Simulation summary

[PBE] CrCoB [Pnma]: magnetic moment = 0.00 μB per atom
[r²SCAN+U] Sr2CoTcO6 [P-1]: calculated band gap = 0.25 eV